[DFT (r2SCAN)] Mn impurity at the Σ5 (310)[001] symmetric tilt grain boundary in face-centered cubic Rh, preferred segregation site, areal solute density 1/0.91 nm⁻²: shortest Mn-Rh distance from the solute = 2.68 Å, atoms-in-molecules (AIM) charge of the Mn solute atom = 0.94 e, Hirshfeld magnetic moment on the Mn solute atom = 4.02 μ_B, Voronoi volume of the Mn solute = 16.4 Å³